With DFT (r2SCAN), we obtain for interstitial Ti (Ti_{i}) in monoclinic HfO2 (net spin 0 μB at charge +2 and 1 μB at charge +1) (remark: the spin is unsure; a lower electronic state was found; from an extrapolated curve; such barriers missed their lab check, and real ones can be far lower) an electron capture barrier Eb (classical, CCD, initial charge state q = +2) of 0.08 eV.
Calculations on interstitial Ag (Ag_{i}) in β-Si3N4 (net spin 1 μB at charge 0 and 0 μB at charge -1) with HISS (remark: such barriers missed their lab check, and real ones can be far lower) yield an electron capture barrier Eb (classical, CCD, initial charge state q = 0) of 0.06 eV and an electron capture barrier from Marcus theory (initial charge state 0) of 0.01 eV.